Computed values

Task: estimate the optB88-vdW result for a neutral Ca-on-Au antisite in CaPtAuAl2 (space group P4/nmm) (30-atom cell).
Answer: DOS near EF (about ±0.4 eV) 0.503 states/eV per atom

Task: estimate the r²SCAN+D3(BJ)-ATM+SOC result for Y3PdAuAgIn3 (space group P3).
Answer: DOS near EF (about ±0.4 eV) 0.422 states/eV per atom

Q: What does r2SCAN meta-GGA give for a neutral Al vacancy in Y8GaAl2 (space group P-1) (33-atom cell)?
A: The DOS near EF (about ±0.4 eV) is 1.040 states/eV per atom.

Q: What does PBEsol+DMFT give for a Ni-on-Pt substitution (Ni(Pt)) (site 1 of 2) in TiAl3-type VPt3 (1 in 24)?
A: The largest long-lived d-shell local moment in the paramagnetic state is 0.722 Bohr magnetons and the instantaneous d-shell moment (maximum over sites) is 2.004 Bohr magnetons.

Task: estimate the HSE06 hybrid DFT result for a neutral Cu monovacancy (VCu) in SrLaCuSe3 (space group P-1, #2) (36-atom cell).
Answer: calculated largest spacing between adjacent energy levels near the Fermi level 1.412 eV and calculated energy separation between the highest filled and lowest empty states 0.000 eV

Q: What does HSE06 hybrid DFT give for a neutral Cu monovacancy (VCu) in a sheet of CuSO4 (24-atom cell)?
A: The ionisation energy is 9.34 eV.

Task: estimate the r2SCAN meta-GGA result for the (100) surface of Fe5Ga (space group C2/m) (10.4 Å film).
Answer: average distance from each atom to its closest neighbor 2.412 Å, film thickness measured between the outermost atomic centers 9.170 Å and separation of the closest pair of atoms 2.293 Å

Q: What does DFT-LDA give for a Ta-on-Hf substitution (TaHf) in HfZr3WC5 (space group R3m, #160) (1 in 4) (remark: doubtful: the cells may differ in a second way, such as a distortion that only some of them made, so their differences needn't come from the stated change)?
A: The DOS near EF (about ±0.4 eV) is 0.220 states/eV per atom.

Q: What does HSE06+D3(BJ) give for a Sb-on-Te substitution (SbTe) in Mo3S3Se2Te (space group P3m1, #156) (1 in 4) (remark: doubtful: it includes the strain energy of another functional's geometry)?
A: The substitution energy is 1.01 eV.

Q: What does MACE-MPA-0+D3(BJ) (machine-learned potential) give for In3Ga3P2Sb4 (space group C222, #21)?
A: The bulk modulus is 57 GPa.

Q: What does r2SCAN meta-GGA give for Se substituting for N (site 3 of 3) in α-P3N5 (space group C2/c) (1 in 30) (remark: doubtful: two programs disagree under PBEsol)?
A: The substitution energy is 4.76 eV.

Task: estimate the PET-OMat-S (machine-learned potential) result for ScTiCu4Ga2 (space group P4/mmm, #123).
Answer: volume 14.9 A^3/atom

Task: estimate the PBEsol+DMFT result for a neutral Ga-on-P antisite defect (GaP) in Fe5GaP (space group P4/mmm, #123) (28-atom cell).
Answer: largest long-lived d-shell local moment in the paramagnetic state 1.949 Bohr magnetons and instantaneous d-shell moment (maximum over sites) 2.382 Bohr magnetons

Q: What does HSE06 hybrid DFT give for Zr4NiPtGe2Si2 (space group Cm)?
A: The volume is 16.8 A^3/atom.

Q: What does r2SCAN meta-GGA give for the (110) surface of Au2Cu3 (space group Immm) (8.6 Å film)?
A: The average distance from each atom to its closest neighbor is 2.539 Å, the film thickness measured between the outermost atomic centers is 6.590 Å and the separation of the closest pair of atoms is 2.482 Å.

Task: estimate the EAM (force field) result for PtAg3 (space group C2/m, #12).
Answer: bulk modulus 139 GPa